Calculated properties

Cu2I3 in Cc
functional: r2SCAN+SOC
D(E) averaged from about 0.2 eV below to about 0.2 eV above EF: 0.775 states/eV per atom

NiAuSn4 in P4/mmm, #123
functional: r²SCAN
atomic volume: 22.7 Å³ per atom